With HSE06, we obtain for AuPO4 in C2/c a calculated band gap of 3.56 eV.